| formula | system | functional | Bader charge of Ta (ground state) [e] | Bader charge of Ta (with the core hole, counting its charge) [e] |
|---|---|---|---|---|
| adsorbate-free Ta (110) facet | surface Ta atom (bonded to 10 Ta, and to N of the adsorbate; 0.1 Å above the adsorbate-free surface's top heavy atom) beside intact adsorbed pyridine, coverage = 0.81/nm2 | r²SCAN on r²SCAN+rVV10 geometries | 0.48 | -0.26 |